DFT results

crystal & symmetry & method & remark & result \\
\hline
CuLiHPS₄ & P1 & SG4 & - & Voigt–Reuss–Hill shear modulus 15.30 GPa; VRH-averaged elastic modulus E 39.24 GPa; maximum zone-centre phonon frequency ω_max of the modelled cell 1813 cm-1; VRH Poisson's ratio 0.282; longitudinal wave speed cL in a polycrystal 4.262 km s⁻¹; polycrystalline transverse sound velocity 2.348 km s⁻¹ \\
AgGaP2S6 & C2 & PET-OMat-S+D3(BJ) (machine-learned potential) & - & Voigt–Reuss–Hill shear modulus 14.42 GPa; VRH-averaged elastic modulus E 37.47 GPa; VRH Poisson's ratio 0.299 \\
Pb₄SrSe₄S & Immm & PET-OMat-S (machine-learned potential) & - & Voigt–Reuss–Hill shear modulus 23.95 GPa; VRH-averaged elastic modulus E 61.22 GPa; maximum zone-centre phonon frequency ω_max of the modelled cell 180.6 cm-1; alloy formation enthalpy from the Immm parent compounds SrPb₄Se₅ and SrPb₄S₅ 2.028 meV atom⁻¹; VRH Poisson's ratio 0.278; longitudinal wave speed cL in a polycrystal 3.321 km s⁻¹ \\
VInCsCl₆ & P312 & MACE-MPA-0 (machine-learned potential) & not the ground state & Voigt–Reuss–Hill shear modulus 6.09 GPa; VRH-averaged elastic modulus E 15.95 GPa; C11 29.20 GPa; C12 12.06 GPa; C13 7.70 GPa; C33 17.44 GPa \\
CrCu₂S₄ & P4̄2m & rVV10 & - & Voigt–Reuss–Hill shear modulus 15.87 GPa; VRH-averaged elastic modulus E 40.85 GPa; C11 106.5 GPa; C12 17.44 GPa; C13 10.22 GPa \\
PdV₂ & P4/nmm & PET-OMat-S (machine-learned potential) & - & Voigt–Reuss–Hill shear modulus 44.55 GPa; VRH-averaged elastic modulus E 123.1 GPa; C11 225.1 GPa; C12 151.6 GPa; C13 148.7 GPa; C33 211.9 GPa \\
Ga₇InP₆As₂ & Cm & GFN1-xTB (tight binding) & - & Voigt–Reuss–Hill shear modulus 36.11 GPa; VRH-averaged elastic modulus E 92.01 GPa; VRH Poisson's ratio 0.274; empirically predicted hardness HV 5.453 GPa \\
Ag2PdF4 & P21/c & PBEsol & - & Voigt–Reuss–Hill shear modulus 11.18 GPa; VRH-averaged elastic modulus E 31.60 GPa; VRH Poisson's ratio 0.413; longitudinal wave speed cL in a polycrystal 3.352 km s⁻¹; polycrystalline transverse sound velocity 1.291 km s⁻¹ \\